Simulation summary

Sr4Mn3O10 [Cmce]
functional: Meep, on r2SCAN+U with the gap of HSE06
wire-grid extinction ratio (ER) at λ = 193 nm: 26.6 dB
TM transmittance of the wire-grid polarizer at 193 nm: 31 %

Ho6SbO12 [R-3]
functional: Meep, on r2SCAN
wire-grid extinction ratio (ER) at λ = 193 nm: 9.0 dB
TM transmittance of the wire-grid polarizer at 193 nm: 55 %

AlGeSe [R-3m]
functional: Meep, on r2SCAN with the gap of HSE06
wire-grid extinction ratio (ER) at λ = 193 nm: 21.7 dB
TM transmittance of the wire-grid polarizer at 193 nm: 34 %

Mg2Rh3Al [P-3m1]
functional: Meep, on r2SCAN
wire-grid extinction ratio (ER) at λ = 193 nm: 14.2 dB
TM transmittance of the wire-grid polarizer at 193 nm: 25 %